Calculated properties

Sn3Ge3Si10 in Cm, In_Ge defect (site 1 of 3), 1 in 6 by PET-OMAD-S (machine-learned potential) -> substitution energy 0.8 eV
Hf4Ni4Al2SbAs in I-4 by hybrid DFT (HSE06) -> volume 17 Å³ per atom
SrAg2SbAs(100) slab in P4/nmm, 4.6 Å film by DFT (r2SCAN) -> work function 4.3 eV
Sc4Bi2O in I4/mmm by DFT (PBEsol) -> formation energy -1.3 eV per atom